Formula	Case	Functional	Remark	Thermochemical threshold energy at 0 K [eV]
dissociative attachment process e + CF$_{3}$CH$_{2}$OCF$_{2}$CHF$_{2}$ → F⁻ + CHF$_{2}$CFOCH$_{2}$CF$_{3}$ in the gas phase	parent molecule: 1,1,2,2-tetrafluoroethyl 2,2,2-trifluoroethyl ether	ωB97M-V//ωB97X-D3(BJ)	not checked against measurements	1.93
gas-phase dissociative ionization e⁻ + HiPr-amd → (CH3)2CHNHC(CH3)NC(CH3)2⁺ + H + 2 e⁻	parent molecule: N,N'-diisopropylacetamidine	r2SCAN-D4//ωB97X-D3(BJ)	-	8.32
the gas-phase dissociative electron attachment e⁻ + SnMe(NMe2) → SnMe⁻ + NMe2	-	B2GP-PLYP-D3(BJ)//ωB97X-D3(BJ)	not checked against measurements	1.95
OH⁻ + Sn(OH)$_{2}$ fragmentation channel in DEA to gaseous Sn(OH)$_{3}$	-	CCSD(T)//ωB97X-D3(BJ)	not checked against measurements	-0.01
polar dissociation of an isolated WO$_{2}$Cl$_{2}$ molecule to WO$_{2}$Cl⁺ and Cl⁻ by electron impact	-	CCSD(T)//ωB97X-D3(BJ)	not checked against measurements; some of this molecule's thresholds have a large triples correction	10.47
dissociative attachment process e + RuOF$_{4}$ → F⁻ + RuOF$_{3}$ in the gas phase	-	PBE0-D3(BJ)//ωB97X-D3(BJ)	not checked against measurements	-0.40
reaction C$_{2}$F$_{3}$(g) + e⁻ → CF$_{2}$⁺(g) + CF(g) + 2e⁻	parent molecule: trifluorovinyl radical	r2SCAN-D4//ωB97X-D3(BJ)	not checked against measurements	14.19
the gas-phase dissociative ionization e⁻ + BMe3(NCMe) → BMe3 + MeCN⁺ + 2 e⁻	NCMe: acetonitrile	B2GP-PLYP-D3(BJ)//ωB97X-D3(BJ)	not checked against measurements	12.19